Within SevenNet-0 (machine-learned potential), Sr3Ga2Se6 (I4/mmm) (remark: without LO-TO splitting) is found to have a highest zone-center phonon of 258 cm-1.